First-principles data

| Crystal | Symmetry | Case | Theory | Result |
|---|---|---|---|---|
| 2H-NbS2 | P6_3/mmc, No. 194 | isolated sheet, 2-layer | r2SCAN meta-GGA | electron work function 6.24 eV |
| orthorhombic NbTiHfN3 | Imm2, No. 44 | - | PET-OMat-S (machine-learned potential) | average volume per atom 10.9 Å^3/atom |
| monoclinic SnCdO3 | C2/m, No. 12 | neutral Va_Sn, simulation box of 30 atoms | GGA-PBE | total spin magnetic moment of the cell 4 Bohr magnetons; largest local spin magnetic moment μ_spin 0.581 Bohr magnetons |
| tetragonal Zr2Si | I4/mcm, No. 140 | Sc_Zr, 1/16 substitution | GGA-PBEsol | ΔE_sub 0.45 eV |
| tetragonal Ga2MnS4 | I-4, No. 82 | - | mBJ | largest local spin magnetic moment μ_spin 4.384 Bohr magnetons |
| trigonal In5BN6 | P31m, No. 157 | - | BLYP+D3 | theoretical max. energy gap near EF 0.381 eV; theoretical energy separation between the highest filled and lowest empty states 0.381 eV |
| InAl2As2Sb | Imm2 | neutral H interstitial, 30-atom cell | DFT-LDA | theoretical max. energy gap near EF 0.439 eV; theoretical energy separation between the highest filled and lowest empty states 0.000 eV |
| monoclinic ReNaO4 | C2/c, No. 15 | neutral Va_Na, simulation box of 24 atoms | r2SCAN meta-GGA | average outward breathing displacement of the defect's nearest neighbours 0.064 Å; displacement d_max of the most displaced host atom 0.124 Å |
| monoclinic GeSi2N4 | Pm, No. 6 | neutral Va_Ge (site 1 of 2), 42-atom host supercell, chemical potentials taken from the elemental phases | MACE-MPA-0+D3(BJ) (machine-learned potential) | formation energy E_f 9.23 eV |
| tetragonal RbCsFCl (110) | P4mm, No. 99 | 9.5 Å thick | r2SCAN meta-GGA | electron affinity 0.73 eV |
| rhombohedral V2CSi | R-3m, No. 166 | - | GGA-PBEsol | heat of formation -0.52 eV atom⁻¹ |
| trigonal ordered In0.5Ga0.25Al0.25N | P3m1, No. 156 | - | GGA-PBE | unit-cell edge length a 3.367 Å; c-axis length 11.03 Å |